Simulation summary

When a sheet of Ge4Se3S is calculated with SevenNet-l3i5 (machine-learned potential), the highest Γ-point phonon frequency of the simulation cell is 258.9 1/cm and the ΔE$_{mix}$ vs. isostructural 2D GeSe and 2D GeS is 0.725 meV per atom. We ran PBEsol on Na$_2$LiRh$_3$O$_6$ in C2/m and found that its highest Γ-point phonon frequency of the simulation cell is 557.2 1/cm and its energy of mixing ΔE$_{mix}$ (reference states: NaRhO$_2$ and LiRhO$_2$, both in space group R-3m) is 14.31 meV per atom. We ran PBEsol on Be4Te3Se in P-43m and found that its highest Γ-point phonon frequency of the simulation cell is 567.0 1/cm and its energy of mixing ΔE$_{mix}$ (reference states: BeTe and BeSe, both in space group F-43m) is 26.34 meV per atom. We ran r2SCAN on AlGaAs$_2$ in P3m1 and found that its highest Γ-point phonon frequency of the simulation cell is 359.9 1/cm. We ran PBE on a free-standing 2D crystal of HfZr$_2$S$_6$ and found that its highest Γ-point phonon frequency of the simulation cell is 327.1 1/cm. We ran PET-OMat-S (machine-learned potential) on Ca$_4$TeSe$_3$ in Pm-3m and found that its highest Γ-point phonon frequency of the simulation cell is 222.5 1/cm and its energy of mixing ΔE$_{mix}$ (reference states: CaSe and CaTe, both in space group Fm-3m) is 34.47 meV per atom. We ran r2SCAN on CsRbTi$_4$C$_2$P$_2$ in I4mm and found that its highest Γ-point phonon frequency of the simulation cell is 607.0 1/cm and its energy of mixing ΔE$_{mix}$ (reference states: RbTi$_2$CP and CsTi$_2$CP, both in space group P4mm) is 4.147 meV per atom. We ran SevenNet-l3i5 (machine-learned potential) on a sheet of B6C3SeS2 and found that its highest Γ-point phonon frequency of the simulation cell is 875.7 1/cm.